Calculated properties

crystal; symmetry; system; theory; remark; result
Y/P-codoped Hf0.5Zr0.5O2 in the antipolar Pbca phase, 6.25 cation% Y and 6.25 cation% P; -; zero external stress, random alloy modelled by one Hf14Zr14Y2P2O64 SQS; r2SCAN+rVV10; not checked against measurements; energy difference from the polar Pca2_1 phase, E − E(Pca2_1) 13.8 meV per formula unit
amorphous In-Ga-Zn oxide (In:Ga:Zn = 1:4:1); -; "12 O atoms (those within 4 Å of the defect) at an O vacancy (charge 0; the missing O was bonded to 1 In and 2 Ga; nearest metals In at 1.2 Å, Ga at 1.6 Å, Ga at 3.2 Å, Ga at 3.3 Å and Ga at 3.4 Å)"; r2SCAN; "not checked against measurements; a learned potential made the glass; includes a lasting rearrangement of the glass"; mean initial-state ΔEB(O 1s) relative to the same atoms with no defect -0.07 eV
an O vacancy with added H near the interface of Al2O3 on cation-terminated In0.5Ga0.5As(001); -; 0.1 Å into the In0.5Ga0.5As from interface 1, the upper cation-terminated (001) face of In0.5Ga0.5As against Al2O3; HSE06; "one site in one model; the passivant doesn't stay bonded at the defect"; "total spin magnetisation in charge state +3 0.00 Bohr magnetons; distance from the H atom to its nearest bonded neighbor, O, in the +3 charge state 0.965 angstrom; IAO charge of the H atom, charge state +3 0.40 e"
the gas-phase dissociative ionization e⁻ + InCl2(hmds) → InCl2 + hmds⁺ (rearranged) + 2 e⁻; -; hmds: bis(trimethylsilyl)amido; r2SCAN-D4//ωB97X-D3(BJ); not checked against measurements; thermodynamic threshold (T = 0 K) 8.84 eV
F transport along the coincidence interface of W(110) with TiN(111), N-terminated; -; near-coincidence 14:13 cell, rotated through 0.8°, TiN layer under 0.8% and -2.2% in-plane strain; r2SCAN; "this method missed its lab check; an idealized interface; metastable, as the host can rebuild around the defect"; energy difference between interstitial F and the most stable state of F there 1.26 eV
amorphous GaZnO_x (Ga/Zn = 1/2); -; "O atom (neighbours Ga at 1.86 Å (which has 4 O), Ga at 1.91 Å (3 O), Zn at 1.99 Å (4 O); 2.02 Å from the defect) at an O vacancy (charge 0; the missing O was bonded to 1 Ga and 3 Zn; nearest metals Ga at 1.4 Å, Zn at 2.0 Å, Zn at 2.4 Å, Zn at 2.5 Å and Ga at 3.4 Å)"; LAK with a full core hole on r2SCAN geometries; "such values missed their lab check; a learned potential made the glass; includes a lasting rearrangement of the glass"; "oxygen K-edge absorption threshold shift ΔE relative to the same atom in the absence of the defect -0.62 eV; O K-edge absorption centroid shift relative to the same atom without the defect -0.26 eV"
bare monoclinic ZrO2(-111); -; reaction Zr(acnac)2* + Hacnac(g) → Zr(acnac)3* + H* (on O) (acnac = 4-iminopent-2-en-2-olate) at a top Zr atom (originally bonded to 6 O), 1.33 nm² cell; HSE06-D3(BJ)//r2SCAN+rVV10; "not checked against measurements; a state may be metastable; crowded by its periodic images; the last uptake includes an O atom's return to its site"; reaction energy ΔE for taking up the ligand -0.63 eV
amorphous InZnO_x (In/Zn = 1/3); -; "O atom (bonded to 2 In and 2 Zn; 2.01 Å from the defect) at an O vacancy holding two H (charge +2; as one H on metal and a hydroxyl; the missing O was bonded to 3 In and 1 Zn; nearest metals Zn at 1.7 Å, In at 2.0 Å, In at 2.6 Å, In at 3.0 Å and In at 3.6 Å)"; r2SCAN; "not checked against measurements; a learned potential made the glass; without the cell's charged background, about 0.2 eV higher per unit of positive charge; with the core hole its sign may differ"; "initial-state ΔBE(O 1s) vs. the O mean in the defect-free film 0.36 eV; initial-state O 1s core-level shift (CLS) from the same atom's binding energy in the pristine structure 0.60 eV"
BN; F-43m, #216; arsenic on the nitrogen site at the undissociated screw dislocation, b = 1/2⟨110⟩, line direction ⟨110⟩, lowest-energy core structure found, one defect per 10.2 Å of line; HSE06 on r2SCAN geometries; not checked against measurements; "lowest-formation-energy charge state in the dislocation core, EF at midgap 0.00 e; thermodynamically stable defect charge state in bulk, midgap Fermi level 0.00 e; charge transition level ε(+2/0) at the dislocation core, relative to the bulk VBM 2.02 eV; charge transition level ε(0/-2) at the dislocation core, relative to the bulk VBM 4.18 eV; charge transition level ε(+2/+1) in the bulk, relative to the VBM 0.07 eV; charge transition level ε(+1/0) in the bulk, relative to the VBM 0.77 eV"
gaseous Mg(NHMe)(NEtMe); -; name: (ethylmethylamido)(methylamido)magnesium; ωB97M-V//ωB97X-D3(BJ); -; "magnesium 3s content of the orbital containing the added electron in the relaxed negative ion 52 %; nitrogen 2p content of the orbital containing the added electron in the relaxed negative ion 5 %; nitrogen 2s content of the orbital containing the added electron in the relaxed negative ion 5 %; weight of the relaxed anion's excess-electron orbital outside the span of the occupied free-atom shells 35 %; rms radius of the added electron's orbital at the anion equilibrium geometry 2.6 angstrom"
process Hf(NH3)Br3(a) → Hf(HBr)(NH2)Br2(a) at the Hf/N-terminated HfN(100) surface; -; -; harmonic transition-state theory on RPBE//rev-vdW-DF2; "a structure isn't fully relaxed; a bond is so stretched that an adsorbate may be little more than its pieces"; decadic logarithm of the backward rate coefficient in s⁻¹ at 300 °C 8.7
InAl3As4; P-43m, #215; Be-for-In substitution, ordered alloy; r2SCAN with HSE06 band edges; this method missed its lab check; "maximum stable charge state 0.00 e; lowest stable defect charge state -1 e"
Mn replacing Si at the Σ11 (113)[1-10] STGB in fluorite-structure NiSi2; -; solute concentration at the boundary of 1 atom/0.72 nm²; PBEsol; not checked against measurements; E_seg at the most stable segregation site, relative to a substitutional site in bulk NiSi2 (negative if bound) -0.51 eV
monoclinic ZrO2; -; C-for-O substitution, O_3c site, defect charge -2, N_def = 1×10²⁰ cm⁻³, scattering by carriers omitted, directional average; r2SCAN + T-matrix and Boltzmann transport; "this method missed its lab check on dopants that give free carriers; the defect's scattering is probably a little low; the host's anharmonic force constants fit less well than usual"; "LTC at 300 K with a 20 nm boundary MFP 4.75 W/mK; LTC at 300 K with a 100 nm boundary MFP 6.79 W/mK; LTC at 300 K with a 1000 nm boundary MFP 8.79 W/mK"
amorphous In-Ga oxide (In:Ga = 1:2); -; "O atom (bonded to 1 In and 2 Ga; 2.51 Å from the defect) at interstitial H (charge -1; as H on metal; nearest metals Ga at 1.6 Å, Ga at 2.0 Å, Ga at 2.9 Å, Ga at 3.0 Å and In at 3.1 Å)"; r2SCAN; "not checked against measurements; a learned potential made the glass; usually not the lowest form at this charge; without the cell's charged background, about 0.2 eV higher per unit of positive charge; with the core hole its sign may differ"; "initial-state ΔBE(O 1s) vs. the O mean in the defect-free film 0.23 eV; initial-state O 1s core-level shift (CLS) from the same atom's binding energy in the pristine structure -0.18 eV"
dissociation of SiClN(C(CH3)(NCH(CH3)2))(CH(CH3)2)* into SiN(C(CH3)(NCH(CH3)2))(CH(CH3)2)* and Cl* on Co/Si-terminated CoSi2(110); -; -; optB88-vdW//rev-vdW-DF2; not checked against measurements; ΔE_rxn (species adsorbed separately) -0.42 eV
bare Ta(110) slab; -; "Si atom (in H2Si2; bonded to H and Si, and to 4 Ta of the surface; one of 2 alike) of reacted Si2H6 (split into H2Si2 (on Ta) and 4 × H (on Ta)), coverage 0.81 × 10¹⁴ cm⁻²"; PBEsol ΔSCF on r2SCAN+rVV10 geometries; "its lab check passed, but had no case like this; other products may be lower"; Si 2p3/2 core-level binding energy relative to EF (calibrated against one experimental peak) 98.91 eV
bare Pt(111) slab; -; O atom (bonded to 3 Pt of the surface) of reacted N2O (split into N2 (on Pt) and O (on Pt)), coverage 0.94 × 10¹⁴ cm⁻²; RPBE ΔSCF on r2SCAN+rVV10 geometries; other products may be lower; O 1s core-level binding energy relative to EF (calibrated against one experimental peak) 530.08 eV
Si(100)-2×1 surface with one OH and one H per dimer and all OH groups aligned on one side of the row; -; reaction O-H* + ZrCp(NMe2)3 → O-Zr(C5H5)(NMe2)2* + HNMe2 (first ligand exchange), simulation box cross-sectional area: 1.18 nm2; RPBE//r2SCAN+rVV10; "r2SCAN+rVV10 missed its lab check on barriers; a barrierless path may exist; the saddle may be that of another motion"; "activation barrier from an intermediate 0.25 eV; energy of the activated complex with the isolated reactants taken as zero 0.59 eV; reverse energy barrier, maximum climb from a local minimum to a saddle point 0.06 eV; overall barrier for reaction and desorption, taken as the largest uphill energy difference from any earlier to any later state 0.59 eV"
β-PbF2(111); -; reaction Pb* + F* + H2(g) → PbH* + HF(g) at a top Pb atom (originally bonded to 7 F), 1.35 nm² cell; RPBE//r2SCAN+rVV10; "not checked against measurements; may include a rearrangement of the surface"; reaction energy ΔE for taking up the ligand 2.60 eV
HfC; Fm-3m; Pd on Hf's site, rich limits set by the pure elements or spontaneous vacancies, ignoring other compounds; r2SCAN; not checked against measurements; "solution energy of Pd under Hf-rich conditions, relative to bulk Pd 4.79 eV; solution energy of Pd under C-rich conditions, relative to bulk Pd 3.35 eV"
reactant complex of the gas-phase ligand exchange Al(C2H5)2(CH3) + Al(CH3)3 → Al(C2H5)(CH3)2 + Al(C2H5)(CH3)2; -; spin singlet; PW6B95-D3(BJ)//ωB97X-D3(BJ); not checked against measurements; relative enthalpy ΔH at 298 K (isolated reactants taken as zero) -95.7 kJ/mol
reaction [Ag(C2H3O2)(H2O)2](aq) ⇌ [Ag(C2H3O2)(OH)]⁻(aq) + H2O + H⁺(aq); -; ligand, in any protonation state: acetate; r2SCAN-D4/SMD//B3LYP-D4 with 12 explicit outer waters; "the same calculation in ωB97M-V/SMD missed its lab check; the method's mean absolute error on like measurements is 2.6 log units"; acidity constant pK_a at 25 °C 9.2
Ge; -; C-vacancy complex, global-minimum configuration found for each charge state; DD-r2SCAN; the spin is unsure; "charge-state transition level (-1/-2) referenced to the VBM 0.42 eV; pressure dependence of the (-1/-2) level above EV, d(ET − EV)/dP -3 meV/GPa; pressure coefficient of EC − ε(-1/-2) 52 meV/GPa"